DFT results

formula & symmetry & case & functional & remark & ΔEf [eV] \\
\hline
Ba2Mg4Sn3Bi & P-4m2 & neutral Mg vacancy defect (site 2 of 3), 30-atom cell, from the pure elements & r2SCAN+SOC & doubtful: it includes the strain energy of another functional's geometry & 1.8 \\
Zr2Ge & P31m & neutral Ge vacancy defect (site 1 of 2), 27-atom cell, Ge-rich & AM05 & doubtful: it includes the strain energy of another functional's geometry & 3.8 \\
CdHg3Zn2Te6 & Pm & neutral Hg vacancy defect (site 2 of 3), 24-atom cell, from the pure elements & DFT (r2SCAN) & - & 1.6 \\
antiperovskite La3PbC & - & neutral Pb vacancy defect, 40-atom cell, from the pure elements & PET-MAD-S 1.6 (machine-learned potential) & - & 3.5 \\
Sr2Pt4Ga3Sn & P-4m2 & neutral Sn-on-Pt antisite defect (site 3 of 3), 30-atom cell, from the pure elements & MACE-MPA-0 (machine-learned potential) & - & 1.6 \\
HfZrN2 & P-6m2 & neutral Zr vacancy defect, 48-atom cell, from the pure elements & PET-OMat-S (machine-learned potential) & - & 3.8 \\
TiNbPdZn & P4mm & neutral Zn-on-Nb antisite defect, 32-atom cell, from the pure elements & DFT-PBEsol & - & 0.0 \\
BaAlBO3F2 & P6_3/m & neutral Al vacancy defect, 48-atom cell, from the pure elements & DFT (r2SCAN) & - & 12.8 \\
ZrVMn4 & F-43m & neutral vanadium-on-Zr antisite defect, 24-atom cell, from the pure elements & DFT (r2SCAN) & doubtful & 0.6 \\
Cd5ZnS4Se2 & Cm & neutral Cd vacancy defect (site 4 of 5), 24-atom cell, from the pure elements & hybrid DFT (HSE06) & doubtful: it includes the strain energy of another functional's geometry & 4.7 \\
CuCd2GaTe4 & I-42m & neutral Cd vacancy, 32-atom cell, from the pure elements & r2SCAN+D4+SOC & doubtful: it includes the strain energy of another functional's geometry & 2.0 \\
Hg5ZnS6 & P3m1 & neutral S vacancy (site 2 of 6), 36-atom cell, from the pure elements & hybrid DFT (HSE06) & doubtful: it includes the strain energy of another functional's geometry & 1.5 \\
TiNbMo14 & Cmmm & neutral Mo vacancy defect (site 1 of 6), 32-atom cell, from the pure elements & r2SCAN+D3(BJ) & - & 4.1 \\
Na3AlAs2 & Ibam & neutral As vacancy, 48-atom cell, from the pure elements & MACE-MPA-0 (machine-learned potential) & - & 2.5 \\
rock-salt ScN & Fm-3m & neutral N vacancy, 32-atom cell, N-rich & TPSS & doubtful: it includes the strain energy of another functional's geometry & 3.6 \\
TiP2S6 & R3 & neutral S vacancy defect (site 1 of 2), 36-atom cell, from the pure elements & MACE-MPA-0 (machine-learned potential) & doubtful: it includes the strain energy of another functional's geometry & 1.0 \\
TiTa4NbC6 & P3m1 & neutral Ta-on-Nb antisite defect, 48-atom cell, from the pure elements & DFT-PBEsol & - & -0.2 \\
BaN3Cl & P2_1/m & neutral N-on-Cl antisite defect, 30-atom cell, from the pure elements & r2SCAN+rVV10 & - & 6.7 \\
K2SnHfSe4 & P2/m & neutral K vacancy defect (site 2 of 2), 32-atom cell, from the pure elements & DFT-PBEsol & doubtful & 1.6 \\
Hg2STe & I-42d & neutral Te vacancy defect, 32-atom cell, from the pure elements & hybrid DFT (HSE06) & doubtful: it includes the strain energy of another functional's geometry & 1.2 \\
Sc6C2PSe3 & P-1 & neutral C vacancy defect, 36-atom cell, from the pure elements & DFT (r2SCAN) & - & 2.1 \\
Mg4Zn3 & P6/mmm & neutral Zn vacancy defect, 42-atom cell, Zn-rich & hybrid DFT (HSE06) & doubtful: it includes the strain energy of another functional's geometry & 0.7 \\
MgIn2VO6 & R3 & neutral O vacancy defect (4-fold site), 40-atom cell, from the pure elements & DFT-PBEsol & - & 3.9 \\
Zr2RuPt3Si4 & P-4m2 & neutral Pt vacancy defect (5-fold site), 30-atom cell, from the pure elements & AM05 & doubtful: it includes the strain energy of another functional's geometry & 3.4 \\
Ga4Al2PAs5 & Pm & neutral Al vacancy (site 2 of 2), 24-atom cell, from the pure elements & DFT (r2SCAN) & doubtful & 4.2 \\
Ta3Mo2 & I4/mmm & neutral H interstitial, 25-atom cell, Mo-rich & r2SCAN+SOC & - & -0.3 \\
CaZnSbH & P3m1 & neutral Sb vacancy defect, 36-atom cell, from the pure elements & hybrid DFT (HSE06) & doubtful: it includes the strain energy of another functional's geometry & 2.5 \\
SrSnO3 & C222_1 & neutral Sr vacancy defect (5-fold site), 40-atom cell, from the pure elements & DFT (r2SCAN) & - & 9.4 \\
Cs2SnCl2I2 & I4/mmm & neutral Cl vacancy defect, 35-atom cell, from the pure elements & WC & doubtful: it includes the strain energy of another functional's geometry & 3.4 \\
Sc3ZrN4 & Cmmm & neutral N vacancy defect (next to 4 Sc and 2 Zr), 32-atom cell, from the pure elements & BEEF-vdW & doubtful: it includes the strain energy of another functional's geometry & 3.9 \\
TiMo3C2N2 & P-6m2 & neutral Mo vacancy defect (next to 3 C and 3 N), 32-atom cell, from the pure elements & rMS-RPBEl & doubtful: it includes the strain energy of another functional's geometry & 2.6 \\
Ti2PdN & R-3m & neutral N vacancy defect, 28-atom cell, from the pure elements & rev-vdW-DF2 & doubtful: it includes the strain energy of another functional's geometry & 4.7 \\